crystal & space group & functional & remark & magnetic moment [μB/atom] \\
\hline
SrPr$_{11}$MgBr$_{35}$ & Pm & r2SCAN+rVV10 & 4f moments left out & 0.00 \\
Ga7As3O18 & P2/m & r2SCAN+rVV10 & - & 0.00 \\
Ti6PdAu & P4/mmm & DFT-r2SCAN & - & 0.00 \\
stannite Cu$_2$ZnSiTe$_4$ & - & DFT-PBEsol & - & 0.00 \\